DFT results

## quartz (silica) (P3221), complex of a carbon atom occupying an oxygen lattice site and an arsenic atom occupying a silicon lattice site, charge 0, spin 1/2, about C1 symmetry, nucleus: As with 2 O at 1.79 to 1.80 Å and 1 C at 1.89 Å, part of the defect, 1.89 Å from the atom with the most spin
HSE results
remark: the isotropic part lacks core polarization; in a test radical the isotropic part was over 25% off the all-electron value
smallest-magnitude principal value of the ⁷⁵As hyperfine tensor: 1.68 MHz
⁷⁵As hyperfine principal component A2 (ordered by magnitude): 19.0 MHz
largest-magnitude principal value of the ⁷⁵As hyperfine tensor: -39.3 MHz

## β-gallium oxide, arsenic atom occupying an oxygen lattice site, charge 0, spin 1/2, on the O site with 3 Ga at a mean 1.91 Å, about Cs symmetry, nucleus: As with 3 Ga at 2.26 to 2.34 Å, part of the defect and with the most spin
HSE results
remark: this charge is never the stable one; the isotropic part lacks core polarization; in a test radical the isotropic part was over 25% off the all-electron value
smallest-magnitude principal value of the ⁷⁵As hyperfine tensor: 42.0 MHz
⁷⁵As hyperfine principal component A2 (ordered by magnitude): 42.3 MHz
largest-magnitude principal value of the ⁷⁵As hyperfine tensor: 732 MHz